Computed values

reactant complex of the gas-phase reaction MoO2Br2 + Si(OOH)(OSiH3)3 → MoO2(OOSi(OSiH3)3)Br + HBr, singlet; second reactant: a molecular model of a hydroperoxide; surface modeled: silica by r2SCAN-D4//ωB97X-D3(BJ) (remark: not checked against measurements) -> ΔH_298 with respect to the isolated reactants -43.7 kJ mol⁻¹
reactant complex of the gas-phase protolysis Rh(C2H4)2Cp + HCl → Rh(C2H4)2Cl + CpH, singlet state by PBE0-D3(BJ)//ωB97X-D3(BJ) (remark: not checked against measurements) -> ΔH_298 with respect to the isolated reactants -31.9 kJ mol⁻¹
pre-reaction complex of the gas-phase insertion GeH$_4$ + SiH$_2$ → GeH$_3$SiH$_3$, singlet state by ωB97M-V//ωB97X-D3(BJ) (remark: not checked against measurements) -> ΔH_298 with respect to the isolated reactants -35.9 kJ mol⁻¹
an intermediate of the gas-phase ligand exchange TiCpCl3 + Al(CH3)3 → Ti(CH3)CpCl2 + Al(CH3)2Cl, singlet, with both the old and the new bonds by PW6B95-D3(BJ)//ωB97X-D3(BJ) (remark: not checked against measurements) -> ΔH_298 with respect to the isolated reactants -14.9 kJ mol⁻¹
the reactant complex of the gas-phase protolysis MoO2I2 + N2H4 → MoO2(NH2NH)I + HI, singlet by ωB97M-V//ωB97X-D3(BJ) (remark: not checked against measurements) -> ΔH_298 with respect to the isolated reactants -73.1 kJ mol⁻¹
the product complex of the gas-phase protolysis Rh(acac)(cod) + N2H4 → Rh(NH2NH)(cod) + Hacac, singlet; Hacac: acetylacetone (enol), acac: acetylacetonate, cod: 1,5-cyclooctadiene by r2SCAN-D4//ωB97X-D3(BJ) (remark: not checked against measurements) -> ΔH_298 with respect to the isolated reactants 58.7 kJ mol⁻¹
precursor complex for gas-phase conversion of Si(CH$_3$)$_3$(OCH$_3$) and SiH$_3$OH into Si(CH$_3$)$_3$(OSiH$_3$) and CH$_3$OH, singlet; second reactant: a molecular model of a lone silanol, in its smallest model; surface modeled: silica by r2SCAN-D4//ωB97X-D3(BJ) (remark: not checked against measurements) -> ΔH_298 with respect to the isolated reactants -30.5 kJ mol⁻¹
reactant complex of the gas-phase ligand exchange Cu(P(CH3)3)(acac) + AlH3 → CuH(P(CH3)3) + AlH2(acac), singlet; acac: acetylacetonate by PBE0-D3(BJ)//ωB97X-D3(BJ) (remark: not checked against measurements) -> ΔH_298 with respect to the isolated reactants -149.7 kJ mol⁻¹
the reactant complex of the gas-phase ligand exchange MoH2Cp2 + Al(CH3)2Cl → MoHCp2Cl + AlH(CH3)2, singlet by PBE0-D3(BJ)//ωB97X-D3(BJ) (remark: not checked against measurements) -> ΔH_298 with respect to the isolated reactants -90.3 kJ mol⁻¹
intermediate local minimum on the gas-phase silylation path from PtCl2(CO)2 + SiH2Cl2 to Pt(SiHCl2)Cl(CO)2 + HCl, S = 0, has the new Pt–Si bond and the Pt–Cl bond to be cleaved, lacks the other reacting bonds by PBE0-D3(BJ)//ωB97X-D3(BJ) (remark: not checked against measurements) -> ΔH_298 with respect to the isolated reactants 23.9 kJ mol⁻¹
product complex of the gas-phase ligand exchange Rh(acac)(cod) + Al(CH3)3 → Rh(CH3)(cod) + Al(acac)(CH3)2, singlet; acac: acetylacetonate, cod: 1,5-cyclooctadiene by PBE0-D3(BJ)//ωB97X-D3(BJ) (remark: not checked against measurements) -> ΔH_298 with respect to the isolated reactants -157.3 kJ mol⁻¹
complexed product pair [Si(CH$_2$)(CH$_3$)$_2$(OCH$_3$)···Si(OH)(OSiH$_3$)$_3$] from the reaction of Si(CH$_3$)$_3$(OCH$_3$) with Si(O)(OSiH$_3$)$_3$ in the gas phase, doublet; second reactant: a molecular model of a non-bridging oxygen, which is an Si-O radical; surface modeled: silica by PBE0-D3(BJ)//ωB97X-D3(BJ) (remark: not checked against measurements) -> ΔH_298 with respect to the isolated reactants -128.2 kJ mol⁻¹
reactant adduct of the vapor-phase abstraction step Zn(CH$_3$)$_2$ + OH → Zn(CH$_2$)(CH$_3$) + H$_2$O, 2S+1 = 2 by r2SCAN-D4//ωB97X-D3(BJ) (remark: not checked against measurements) -> ΔH_298 with respect to the isolated reactants -148.0 kJ mol⁻¹
the reactant complex of the gas-phase abstraction Ru(C2H5)Cp(CO)2 + OH → Ru(C2H4)Cp(CO)2 + H2O, doublet by r2SCAN-D4//ωB97X-D3(BJ) (remark: not checked against measurements) -> ΔH_298 with respect to the isolated reactants -16.6 kJ mol⁻¹
reactant complex of the gas-phase oxidative addition CoCp(CO) + SiH2Cl2 → Co(SiH2Cl)CpCl(CO), in the S = 1 spin state by r2SCAN-D4//ωB97X-D3(BJ) (ωB97X-V for some structures) (remark: not checked against measurements) -> ΔH_298 with respect to the isolated reactants -12.9 kJ mol⁻¹
the reactant complex of the gas-phase reaction HfI4 + SiCl(OSiH3)3 → HfClI3 + SiI(OSiH3)3, singlet; second reactant: a molecular model of a chloride; surface modeled: silica by ωB97M-V//ωB97X-D3(BJ) (remark: not checked against measurements) -> ΔH_298 with respect to the isolated reactants -44.5 kJ mol⁻¹
prereaction complex for the ligand exchange MoCl$_5$(g) + AlH(CH$_3$)$_2$(g) → MoHCl$_4$(g) + Al(CH$_3$)$_2$Cl(g), 2S+1 = 2 by ωB97M-V//ωB97X-D3(BJ) (remark: not checked against measurements) -> ΔH_298 with respect to the isolated reactants -37.7 kJ mol⁻¹
intermediate of the gas-phase reaction Hf(N(CH3)2)3Cp + cyclo[OSiH2OSiH2] → Hf(OSiH2OSiH2N(CH3)2)(N(CH3)2)2Cp, singlet, with both the old and the new bonds; second reactant: a molecular model of a siloxane ring of two Si; surface modeled: silica by ωB97M-V//ωB97X-D3(BJ) (remark: not checked against measurements) -> ΔH_298 with respect to the isolated reactants -122.5 kJ mol⁻¹
pre-reaction complex of the gas-phase insertion ScBr$_3$ + SiCl$_2$ → Sc(SiBrCl$_2$)Br$_2$, singlet state by r2SCAN-D4//ωB97X-D3(BJ) (remark: not checked against measurements) -> ΔH_298 with respect to the isolated reactants -125.8 kJ mol⁻¹
intermediate of the gas-phase ligand exchange IrCp(CO)2 + AlH3 → IrH(CO)2 + AlH2Cp, on the singlet surface, new bonds made with the old ones still present by PBE0-D3(BJ)//ωB97X-D3(BJ) (remark: not checked against measurements) -> ΔH_298 with respect to the isolated reactants -70.7 kJ mol⁻¹
pre-reactive complex in the gas-phase reaction of MoOCl$_4$ with SiF(OH)(OSiH$_3$)$_2$ to form MoO(OSiF(OSiH$_3$)$_2$)Cl$_3$ and HCl, singlet; second reactant: a molecular model of a silanol beside a fluoride; surface modeled: silica by PBE0-D3(BJ)//ωB97X-D3(BJ) (remark: not checked against measurements) -> ΔH_298 with respect to the isolated reactants -61.5 kJ mol⁻¹
intermediate in the gas-phase exchange of ligands between Ga(C$_2$H$_5$)$_3$ and Al(CH$_3$)$_3$ to give Ga(C$_2$H$_5$)$_2$(CH$_3$) and Al(C$_2$H$_5$)(CH$_3$)$_2$, on the singlet surface, new bonds made with the old ones still present by r2SCAN-D4//ωB97X-D3(BJ) (remark: not checked against measurements) -> ΔH_298 with respect to the isolated reactants -69.8 kJ mol⁻¹
prereactive complex in the gas-phase abstraction reaction of H atoms with MoF$_6$ forming MoF$_5$ and HF, 2S+1 = 2 by PBE0-D3(BJ)//ωB97X-D3(BJ) (remark: not checked against measurements) -> ΔH_298 with respect to the isolated reactants 0.6 kJ mol⁻¹
reactant complex of the gas-phase reaction Si(CH3)3(N(CH3)2) + cyclo[OSiH2OSiH2OSiH2OSiH2] → Si(CH3)3(OSiH2OSiH2OSiH2OSiH2N(CH3)2), singlet; second reactant: a molecular model of a siloxane ring of four Si; surface modeled: silica by PW6B95-D3(BJ)//ωB97X-D3(BJ) (remark: not checked against measurements) -> ΔH_298 with respect to the isolated reactants -21.4 kJ mol⁻¹